DFT results

Task: estimate the AM05 result for CuAu-ordered GaAlAs2 in P-4m2 (remark: doubtful: it includes the strain energy of another functional's geometry).
Answer: energy relative to the ordered R3m structure 0.940 meV per atom

Q: What does PET-MAD-S 1.6 (machine-learned potential) give for ordered AlP₀.₅As₀.₅ in P4̄m2, tetragonal?
A: The energy relative to the ordered R3m structure is -1.750 meV per atom.

Task: estimate the PET-OMAD-S (machine-learned potential) result for YAlN2 in P-4m2 (Pm order with 67% unlike pairs).
Answer: energy relative to the ordered R3m structure -58.67 meV per atom

Task: estimate the AM05 result for ordered Cd₀.₅Hg₀.₅S in Ima2, orthorhombic.
Answer: energy relative to the ordered R3m structure 0.836 meV per atom

Task: estimate the DFT (r2SCAN) result for B₂NP in P4̄m2, tetragonal (Pm site ordering, fraction of unlike pairs = 67%) (remark: doubtful: it includes the strain energy of another functional's geometry).
Answer: energy relative to the ordered R3m structure -25.11 meV per atom

Task: estimate the LAK result for ordered InP₀.₅As₀.₅ in F4̄3m, cubic (remark: doubtful: it includes the strain energy of another functional's geometry).
Answer: energy relative to the ordered R3m structure 0.642 meV per atom

Task: estimate the DFT-PBEsol result for Zn2SSe in Ima2 (remark: doubtful: it includes the strain energy of another functional's geometry).
Answer: energy relative to the ordered R3m structure -1.267 meV per atom

Task: estimate the WC result for ordered In₀.₅Ga₀.₅Sb in Ima2, orthorhombic.
Answer: energy relative to the ordered R3m structure -2.885 meV per atom

Q: What does SevenNet-0 (machine-learned potential) give for Sr₂SeSO₂ in Cm, monoclinic (remark: doubtful: the cells may differ in a second way, such as a distortion that only some of them made, so their differences needn't come from the stated change)?
A: The energy relative to the ordered R3m structure is -2.765 meV per atom.

Q: What does DFT-PBEsol give for lithium selenogallate in P4̄m2, tetragonal (Pm site ordering, fraction of unlike pairs = 67%)?
A: The energy relative to the ordered R3m structure is -86.71 meV per atom.

Task: estimate the DFT (LDA) result for PbSnSTe in Cm, monoclinic (remark: doubtful: it includes the strain energy of another functional's geometry).
Answer: energy relative to the ordered R3m structure 1.086 meV per atom

Q: What does HSEsol give for aluminum monoxycarbide in F4̄3m, cubic (remark: doubtful: it includes the strain energy of another functional's geometry)?
A: The energy relative to the ordered R3m structure is 8.607 meV per atom.

Task: estimate the SevenNet-l3i5 (machine-learned potential) result for HfNbCN in P2/m, monoclinic.
Answer: energy relative to the ordered R3m structure 17.46 meV per atom

Q: What does DFT (LDA) give for zinc tin nitride in F4̄3m, cubic (remark: doubtful: it includes the strain energy of another functional's geometry)?
A: The energy relative to the ordered R3m structure is 7.708 meV per atom.

Task: estimate the PET-MAD-S 1.6 (machine-learned potential) result for ordered GaP₀.₅Sb₀.₅ in Ima2, orthorhombic.
Answer: energy relative to the ordered R3m structure -5.028 meV per atom

Task: estimate the DFT-PBE result for ordered GeSe₀.₂₅S₀.₇₅ in Pm, monoclinic.
Answer: energy relative to the ordered R3m structure -0.825 meV per atom